First-principles data

Ca2RuTcO6 (No. 14) by r²SCAN → density 5.44 g/cm³, energy above competing phases 6 meV/atom, cohesive energy 5.62 eV/atom, states at Fermi level 0.07 per eV per atom
Mn(N3)2 (P-3m1) by GGA-PBE → formation energy 0.50 eV per atom [lab value: Mn(N3)2 (phase not stated): formation enthalpy 92.2 kcal/mol, or 0.571 eV/atom (298 K)]